Calculations on the band of the O-H stretch of OH bonded to Si (2 modes per cell) at the reacting site before the step O-H* + Hf(MeCp)2Me(OMe) → O-Hf(MeCp)2(OMe)* + CH4 on α-cristobalite SiO₂(101) surface with 4.9 single silanol groups per nm² (computational cell 1.6 nm² in area) with PBEsol (remark: not checked against measurements) yield a per-cell infrared absorption intensity for light polarized normal to the surface of 3.4 km/mol.
Calculations on the reaction Al(N(CH3)2)2Cl* → Al(N(CH3)2)2* + Cl* on Al/Co-terminated CoAl(110) with rev-vdW-DF2 (remark: this method missed its lab check; the barrier may be far too high, as the path may not begin at the reactant's lowest pose) yield a transition-state energy relative to the adsorbed reactant of 0.35 eV and an apparent activation energy relative to the gas-phase reactant of -2.26 eV.
Calculations on a freestanding HfO₂ membrane with (010) faces and 6 cation layers, derived from the monoclinic P21/c polymorph (+3% in-plane biaxial strain, unpassivated) with PBEsol in Quantum ESPRESSO on r2SCAN+rVV10 geometries (remark: not checked against measurements) yield a γ_surf (mean of both faces, relative to the equally strained crystal) of 1.7 J/m2.
Calculations on an O atom (bonded to 2 In and 2 Zn; 3.11 Å from the defect) at interstitial H (charge -1; as a hydroxyl; nearest metals In at 2.5 Å, In at 2.7 Å, Zn at 2.7 Å, In at 2.7 Å and In at 2.9 Å) in low-density amorphous InGaZnO₄ (5.53 g/cm³) with r2SCAN (remark: not checked against measurements; a learned potential made the glass; metals trap two of the electrons, and in HSE06 such forms are almost never as stable as charge +1; includes a lasting rearrangement of the glass; without the cell's charged background, about 0.2 eV higher per unit of positive charge; with the core hole its sign may differ) yield an initial-state contribution to the O 1s binding energy shift from the average over O atoms in the defect-free film of -0.64 eV and an initial-state oxygen 1s core-electron binding energy minus that of the same atom without the defect of -0.46 eV.
With LAK on r2SCAN geometries, we obtain for a Zn atom (neighbours O at 1.93, 1.94 and 2.23 Å; nearest metal Zn at 2.61 Å; 1.74 Å from the defect) with the most spin in its sphere at an O vacancy (charge +1; the missing O was bonded to 1 In, 1 Ga and 2 Zn; nearest metals Zn at 1.7 Å, Zn at 2.0 Å, In at 2.3 Å, Ga at 2.9 Å and Ga at 3.7 Å) in amorphous In-Ga-Zn-O (In:Ga:Zn = 1:1:2) (remark: a learned potential made the glass; this form is never the stable one in HSE06) a s-orbital spin population in the atom's PAW sphere of 0.083 electrons, a n_p↑ − n_p↓ within the atomic PAW sphere of 0.070 electrons and a n_d↑ − n_d↓ in the atom's PAW sphere of 0.000 electrons.
Calculations on the reaction CpH* → (Cp)* + H* on Si-terminated tetragonal MoSi2(112) with RPBE//rev-vdW-DF2 (remark: not checked against measurements; the surface itself rearranges) yield a reaction energy at infinite separation of the adsorbed species of 0.26 eV.
With r2SCAN+rVV10, we obtain for wurtzite Al₀.₇₅Sc₀.₂₅N doped with 16.7% La on the cation sites ((0001) growth plane, +2% biaxial strain, disorder represented by a single quasi-random Al₂₈Sc₁₂La₈N₄₈ supercell) a mean net Bader charge of Al of 2.47 e, a mean net Bader charge of La of 1.81 e, a mean net Bader charge of Sc of 1.89 e and a mean net Bader charge of N of -2.22 e.
With HSE06-D3(BJ)//r2SCAN+rVV10, we obtain for the reaction CH3* + H* → CH4(g) (recombinative desorption) at two bonded surface atoms (Ga-CH3 and N-H) on otherwise clean GaN(10-10), strained by +3.0% in its plane (1.40 nm² cell) (remark: r2SCAN+rVV10 missed its lab check on barriers) a forward activation energy of 2.40 eV and a backward barrier from the adsorbed products of 0.99 eV.
With r2SCAN+rVV10//rev-vdW-DF2, we obtain for the elementary step SiH₂OCH(CH₂N(CH₃)₂)(CH₃)* → dmap* + SiH₂* on NiSi(111) with Ni/Si termination (dmap: 1-dimethylamino-2-propoxide) (remark: not checked against measurements) a reaction energy at infinite separation of the adsorbed species of -0.52 eV.
Calculations on the reaction Al(CH3CH(CH2)CH3)(N(CH3)2)* → Al(CH3CH(CH2)CH3)* + N(CH3)2* on Al/Sc-terminated Al3Sc(111) with harmonic transition-state theory on RPBE//rev-vdW-DF2 yield a 200 °C forward rate constant, log10(k/s⁻¹) of 6.7, a 300 °C forward rate constant, log10(k/s⁻¹) of 7.8, a 400 °C forward rate constant, log10(k/s⁻¹) of 8.7 and a log10 of the backward rate constant in site⁻¹ s⁻¹ at 300 °C and unit coverages of 10.2.
Calculations on YIr4B4 in P42/n (r2SCAN structure) with PBEsol + Boltzmann transport with a constant mean free path (remark: not checked against measurements) yield a transverse Lorentz-force magnetoresistance Δρ/ρ (mean over three axes, B × MFP = 100 T nm) of 2.3 %, a transverse Lorentz-force magnetoresistance Δρ/ρ (mean over three axes, B × MFP = 1000 T nm) of 57 %, a longitudinal orbital magnetoresistance Δρ/ρ at Bℓ = 100 T nm, averaged over three axes of 1.0 % and a longitudinal orbital magnetoresistance Δρ/ρ at Bℓ = 1000 T nm, averaged over three axes of 26 %.
Calculations on the gas-phase addition MoO2Br2 + SiH4 → MoO(SiH3)(OH)Br2 with transition-state theory with Eckart tunneling on CCSD(T)//ωB97X-D3(BJ) (remark: not checked against measurements; may be far slower at low pressure; its basis overbinds saddles with such heavy atoms, so the barrier is probably too low) yield a log10 of the high-pressure-limit rate constant (cm³ molecule⁻¹ s⁻¹) at 100 °C of -37.3, a log10 of the high-pressure-limit rate constant (cm³ molecule⁻¹ s⁻¹) at 200 °C of -32.4, a log10 of the high-pressure-limit rate constant (cm³ molecule⁻¹ s⁻¹) at 300 °C of -29.0 and a log10 of the high-pressure-limit rate constant (cm³ molecule⁻¹ s⁻¹) at 400 °C of -26.6.
With r2SCAN+rVV10, we obtain for antipolar orthorhombic Pbca ZrO₂ with an yttrium cation fraction of 6.25% and a compensating oxygen-vacancy concentration of 1.56% of O sites (-3% biaxial strain relative to the polar phase's (111) plane, lowest-energy orientation for this phase, one Zr₃₀Y₂O₆₃ SQS cell) a mean net Bader charge of Y of 2.22 e, a mean net Bader charge of Zr of 2.68 e and a mean net Bader charge of O of -1.35 e.
With r2SCAN+rVV10, we obtain for an inhibitor layer of 1,2,4-triazole (bound by triazole → C2H2N3* + ½ H2) on clean TiN(100) (lateral cell area 1.78 nm², 0.6 molecules per square nanometre) a workfunction of 3.45 eV.
With HSE06, we obtain for a Ti-site vacancy (V_Ti) in antiferrodistortive TiSrO₃ (charge -1, spin 1/2, about C1 symmetry, nucleus: Sr with 12 O at 2.50 to 2.94 Å, 2.5 Å from the atom with the most spin) (remark: this charge is never the stable one; the state is in doubt; some of the distortion may be the host's own; the isotropic part lacks core polarization) an isotropic ⁸⁷Sr hyperfine coupling constant of 1.01 MHz and an axial hyperfine constant b(⁸⁷Sr) (with A∥ = a + 2b) of -0.39 MHz.
With rev-vdW-DF2, we obtain for a bilayer van der Waals heterostructure of HfS₂ on ZrS₂ in the antiparallel AbC AcB configuration (stacking notation starts at the bottom, capitals mark anions, common in-plane lattice imposed on the layers) (remark: not checked against measurements) an electrostatic potential of the top vacuum region relative to the bottom one of 70.5 mV, an ω_shear (rigid layers) of 15.4 cm^-1 and an interlayer breathing mode frequency in the rigid-layer approximation of 36.0 cm^-1.
With B2GP-PLYP-D3(BJ)//ωB97X-D3(BJ), we obtain for the gas-phase dissociative electron attachment e⁻ + SiHMeCl → SiHMe⁻ + Cl (remark: not checked against measurements) a minimum energy thermochemically required for the reaction at 0 K of 3.11 eV.
Calculations on a Zn atom (bonded to 5 O at 1.96 to 2.21 Å) in amorphous In-Ga-Zn-O (In:Ga:Zn = 3:1:2) (undefected host, quenched structure no. 4) with LAK on r2SCAN geometries (remark: such values missed their lab check; a learned potential made the glass) yield a ⁶⁷Zn quadrupolar coupling constant C_Q of -20.8 MHz.
With rev-vdW-DF2, we obtain for solid Hf2(hmds)2(NMe2)4Cl2 (C2/c phase, molecular solid, 2 formula units in each primitive cell) a mass per unit volume of 1.679 g/cm^3 and a cell edge length parallel to the unique axis of 10.282 Å.
With CCSD(T)//ωB97X-D3(BJ), we obtain for the electron-attachment-induced fragmentation of vapor-phase WO₂F into WOF⁻ and neutral O (remark: not checked against measurements; some of this molecule's thresholds have a large triples correction; a ground state's spin is unsure) a minimum energy thermochemically required for the reaction at 0 K of 5.29 eV.
With ωB97X-D3(BJ), we obtain for gaseous Mg(NH2)(OtBu) (name: amido(tert-butoxo)magnesium) an E_ZPE of 4.079 eV.
Calculations on the gas-phase reaction Hf(OtBu)4 + H2O → Hf(OH)(OtBu)3 + tBuOH with ωB97M-V//PBE0-D3(BJ) (remark: not checked against measurements; the saddle lies below the separated products; the reactants first form a complex; the barrier from the reactants' complex may be much higher) yield an apparent enthalpy barrier of the single step at 298 K, relative to infinitely separated reactants of -16.2 kJ/mol, a ΔG‡ (298 K, 1 bar), one step, relative to separated reactants of 46 kJ/mol, a ΔG‡ (500 K, 1 bar), one step, relative to separated reactants of 88 kJ/mol and a ΔG‡ (700 K, 1 bar), one step, relative to separated reactants of 129 kJ/mol.
With scalar-relativistic LDA, we obtain for the Zn–Ag pair (neutral atoms, isolated) (lowest state found, referenced to the free atoms) (remark: not checked against measurements) an interaction potential at an internuclear distance of 0.7 Å of 633.6 eV, an interaction potential at an internuclear distance of 0.8 Å of 384.7 eV, an interaction potential at an internuclear distance of 0.9 Å of 241.6 eV, an interaction potential at an internuclear distance of 1 Å of 153.8 eV, an interaction potential at an internuclear distance of 1.1 Å of 98.02 eV and an interaction potential at an internuclear distance of 1.2 Å of 61.58 eV.
With transition-state theory with Eckart tunneling on ωB97M-V//ωB97X-D3(BJ), we obtain for the ligand-exchange pathway from SiBr₄ + Al(CH₃)₂Cl to SiBr₃Cl + Al(CH₃)₂Br in the gas phase (remark: not checked against measurements) a log10 of the high-pressure-limit rate constant (cm³ molecule⁻¹ s⁻¹) at 100 °C of -24.2, a log10 of the high-pressure-limit rate constant (cm³ molecule⁻¹ s⁻¹) at 200 °C of -22.3, a log10 of the high-pressure-limit rate constant (cm³ molecule⁻¹ s⁻¹) at 300 °C of -21.0 and a log10 of the high-pressure-limit rate constant (cm³ molecule⁻¹ s⁻¹) at 400 °C of -20.0.
Calculations on a substitutional Be impurity at the Ta site (Be_Ta) in θ-TaN with RPBE (remark: not checked against measurements) yield a V_rel of -2.9 Å3, a local magnetic moment on the solute atom of 0.0 μ_B, a ΔM_tot (defective minus pristine cell) of 0.0 μ_B, a strain derivative of the formation energy under tensile biaxial strain in the (001) plane of 116 meV/% and a slope of defect formation energy vs. axial tensile strain, uniaxial stress in the [100] direction of 41 meV/%.
With RPBE + defect scattering theory, we obtain for a substitutional C impurity at the Co site (C_Co) in cobalt silicide (CoSi₂) in Fm3̄m, No. 225 (remark: not checked against measurements) a Δρ_0/c in the dilute limit of 11.5 μΩ cm per at.%.
Calculations on an intact O₂ molecule in the interstitial space of amorphous In–Ga–Zn oxide (In/Ga/Zn = 1/3/2) with HISS (remark: a learned potential made the glass; not checked against measurements, and a related check on crystals missed) yield a SD of ε(0/-2) over sites next to voids of 0.25 eV, a SD of ε(0/-1) over sites next to voids of 0.38 eV and a SD of ε(-1/-2) over sites next to voids of 0.38 eV.
Calculations on the aqueous cleavage of the Sn-O bond of Sn(CH3)(OH)2-OSn(OH)2CH3 (a cluster model of a tin-oxo resist) by Cl⁻ (with 3 extra explicit water molecules and 1 M etchant, route where the new group first attaches to the metal) with B3LYP-D4/C-PCM (remark: this method missed its lab check; the metal has fewer neighbors than in many solids, so may react far more easily than its film; the metal may hold too few waters; ωB97M-V's barriers on metals are below measured ones; forms with a further bridge, which can be much lower, were left out) yield a Gibbs free energy increase at 25 °C between the two points that define the ωB97M-V barrier of 30.7 kJ/mol.
With optB88-vdW//rev-vdW-DF2, we obtain for the reaction Ni(iPr-amd)2(g) + 2 SiH3N(CH3)2(g) → NiSi2(s) + 2 CH3CH(CH3)NC(CH3)NC(CH3)CH3(g) + 2 CH3NCH2(g) + 5 H2(g) (iPr-amd: N,N'-diisopropylacetamidinate) (remark: this method missed its lab check, putting depositions too far uphill) a ZPE-uncorrected reaction energy (electronic energies only) of 2.71 eV, a Gibbs reaction energy at 200 °C, all gases at 1 bar each of -2.05 eV, a Gibbs reaction energy at 300 °C, all gases at 1 bar each of -2.87 eV and a Gibbs reaction energy at 400 °C, all gases at 1 bar each of -3.70 eV.
With r2SCAN+rVV10, we obtain for NEt3 adsorbed on Ru(0001), with a quarter layer of O in hcp hollows (2×2) (molecular adsorption, coverage 0.99 nm⁻²) a shortest H-Ru bond length between adsorbate and surface of 1.96 Å, a largest C-H bond length change upon adsorption of 0.082 Å and a largest C-N bond length change upon adsorption of -0.051 Å.
With r2SCAN + T-matrix, we obtain for a Fe interstitial (Feᵢ) in beta-Si₃N₄ (defect charge +1, spin magnetic moment 3 μ_B) (remark: not checked against measurements; the defect's scattering is probably a little low; a weak resonance can come from the cell's size; leaves out scattering by the defect's spin or reorientation; this method makes the pure crystal's conductivity far too high) a frequency of resonant phonon scattering of 3.9 THz.
Calculations on an O atom (bonded to 3 In and 1 Zn at 2.03 to 2.41 Å) in a-InZnO (In:Zn = 1:1) (undefected host, quenched structure no. 1) with HSE06 on r2SCAN geometries (remark: such values missed their lab check; a learned potential made the glass) yield a ¹⁷O quadrupolar coupling constant C_Q of 4.23 MHz.